DFT results

ScIr$_3$Al$_2$ in P4/mmm
functional: r²SCAN
colour CIELAB (L*): 73
colour CIELAB (a*): 3
colour CIELAB (b*): 3
colour CIELAB (C*): 4

CaSc$_3$Fe in Pm$\bar{3}$m
functional: r²SCAN
colour CIELAB (L*): 78
colour CIELAB (a*): 2
colour CIELAB (b*): -4
colour CIELAB (C*): 5